crystal & symmetry & case & theory & theoretical VBM–CBM gap [eV] \\
\hline
Ir$_3$CoTi$_4$Ge$_4$ & Pm & - & HSE06 & 0.0 \\
CaLi$_2$I$_4$ (1 1 0) & C2/m & 17.3 Å thick layer & HSE12s & 5.0 \\
CdSnAsSb & Cc & (010) surface, 9.0 Å film & HSE06 & 1.0 \\
FeIr2 & P-3m1 & (11-20) surface, 6.7 Å film & r2SCAN & 0.0 \\
Zn$_8$S$_3$O$_2$SeTe$_2$ & Pmm2 & - & HSE12s & 0.0 \\
GaAuAg$_2$F$_6$ & C2/m & - & HSE06 & 3.1 \\
Cd$_2$Nb$_2$Ta & I4/mmm & - & MS-PBEl & 0.0 \\
KBH4 & P42/nmc & (001) surface, 16.3 Å film & HSE06 & 6.9 \\